DFT results

At the r2SCAN level, Ba3AgTeO6F [P21/m] shows a formation energy from the elements of -2.33 eV/atom.
At the r2SCAN+rVV10 level, rhombohedral Sc3Hf4N8 [R-3m, No. 166] shows a formation energy from the elements of -2.01 eV/atom.
At the r2SCAN level, orthorhombic LaTaO4 [Cmc21, No. 36] shows a formation energy from the elements of -3.52 eV/atom.
According to r2SCANh, cubic Sc6WN8 [Fm-3m, No. 225] has a formation energy from the elements of -1.81 eV/atom.
At the HSE06 level, Sc2HfO5 [Cmcm] shows a formation energy from the elements of -3.70 eV/atom.
At the r2SCAN+rVV10 level, monoclinic CuCdZnTe3 [C2/m, No. 12] shows a formation energy from the elements of -0.28 eV/atom.
At the r2SCAN+rVV10 level, rhombohedral ordered Ga0.5Al0.5Sb [R3m, No. 160] shows a formation energy from the elements of -0.22 eV/atom.
According to r2SCAN, Li3Cu2Al5S10 [I-42d] has a formation energy from the elements of -1.27 eV/atom.
At the HSE06 level, Mg2Au3TaO6 [C2/m] shows a formation energy from the elements of -1.78 eV/atom.
At the HSE06+D3 level, rhombohedral B6P [R-3m, No. 166] shows a formation energy from the elements of -0.33 eV/atom. As measured, it has a formation enthalpy of -129.7 kJ/mol (298 K, from white phosphorus; uncertainty up to 25 kcal/mol; assumed Debye temperature used, vapour equilibrium).
According to r2SCAN, rhombohedral Sr3As2O6 [R-3m, No. 166] has a formation energy from the elements of -2.44 eV/atom.
According to r2SCAN, tetragonal TaNi5Pb2 [I4/mmm, No. 139] has a formation energy from the elements of -0.11 eV/atom.
At the r2SCAN level, tetragonal Rb2LaPd5As2 [I4/mmm, No. 139] shows a formation energy from the elements of -0.67 eV/atom.
At the r2SCAN level, BiMg2TaO6 [R3] shows a formation energy from the elements of -2.57 eV/atom.
According to r2SCAN, MgAl2O4 [R3m] has a formation energy from the elements of -3.23 eV/atom. Experimentally, MgAl2O4 (Fd-3m) has a formation enthalpy of -2310.4 kJ/mol (298 K).
According to r2SCAN, Ge2SeS2 [P21/c] has a formation energy from the elements of -0.30 eV/atom.
According to r2SCAN+rVV10, rhombohedral La6SiTe7 [R3, No. 146] has a formation energy from the elements of -1.75 eV/atom.
According to r2SCAN, cubic ScCuSn [F-43m, No. 216] has a formation energy from the elements of -0.60 eV/atom.
According to r2SCAN, monoclinic Sc7Al9O24 [Cm, No. 8] has a formation energy from the elements of -3.51 eV/atom.
According to r2SCAN, triclinic Zr19TiSnSb12N3 [P1, No. 1] has a formation energy from the elements of -0.97 eV/atom.
According to r2SCAN, hexagonal Hf4InPb2N2 [P63/mmc, No. 194] has a formation energy from the elements of -0.93 eV/atom.
According to r2SCAN, tetragonal Zn5OF4 [I41/amd, No. 141] has a formation energy from the elements of -1.63 eV/atom.
According to HSE06, Cd2TeSe [Cmmm] has a formation energy from the elements of -0.63 eV/atom.
According to r2SCAN+rVV10, tetragonal Mg2PdTe2 [I-42d, No. 122] has a formation energy from the elements of -0.83 eV/atom.